With r2SCAN+rVV10, we obtain for P-4m2 InGaAs2(001) [zincblende (100)] on F-43m InP(100), fit 2 an ideal work of adhesion of 2.15 J m-2.
With r2SCAN+rVV10, we obtain for a film of SrSnO3 (001) on P (010) an ideal work of separation (W_sep) of 0.55 J m-2 and an interface dipole of 0.11 eV.
With r2SCAN+rVV10, we obtain for Rh(001) on LiTaO3(11−20) (lithium niobate structure) (remark: this method failed a lab check: a work of adhesion's change between two substrates) a separation work of 1.47 J m-2, a work of adhesion (limited to the metal's work of cohesion) of 1.47 J m-2 and a wetting angle of 122 degrees.
With r2SCAN+rVV10, we obtain for Cc BiScO3(010) on F-43m BeS(110) an ideal work of separation (W_sep) of 1.41 J m-2 and an interface dipole of -1.94 eV.